Computed values

At the r2SCAN+rVV10 level, a Fe dopant on a Co site (next to 4 Co and 8 Ni) in tetragonal Ni$_{4}$Co$_{3}$W [I4/mmm] (1 in 12) (remark: doubtful: it includes the strain energy of another functional's geometry) shows a substitution energy of -0.3 eV.

At the HSE06 level, trigonal Cd$_{3}$MgSe$_{3}$Te(11$\bar{2}$0) [P3m1] (8.7 Å film) shows a computed band gap E$_{g}$ of 2.4 eV.

According to PBEsol, a F dopant on an O site (site 1 of 7) in triclinic Fe$_{2}$PbP$_{4}$O$_{14}$ [P$\bar{1}$] (1 in 28) (remark: not the ground state) has a computed largest eigenvalue gap in the neighborhood of the Fermi level of 0.789 eV and a computed energy gap between occupied and unoccupied states of 0.000 eV.

At the PET-OMat-S (machine-learned potential) level, the (10-10) surface of La3Pt2NiIn3 [P-62m] (13.1 Å film) shows a surface energy γ of 0.9 J m⁻².

At the HSE06 level, rhombohedral Ga$_{4}$BP$_{4}$Sb(11$\bar{2}$0) [R3m] (3.8 Å film) shows a computed lowest direct bandgap of 2.023 eV.

According to r2SCAN+SOC, a Te dopant on an As site in orthorhombic Al$_{4}$PAs$_{2}$Sb [Amm2] (1 in 12) has a computed largest eigenvalue gap in the neighborhood of the Fermi level of 1.030 eV and a computed energy gap between occupied and unoccupied states of 0.000 eV.

According to r2SCAN, monoclinic Al$_{6}$WTi [C2/m] has a cell parameter a of 9.205 angstrom, a lattice parameter b of 3.778 angstrom and a cell length c of 7.627 angstrom.

At the HSE06 level, tetragonal Al$_{4}$Ir$_{5}$Mo [P4/mmm] (remark: doubtful: it includes the strain energy of another functional's geometry) shows an E$_{form}$ of -1.0 eV per atom.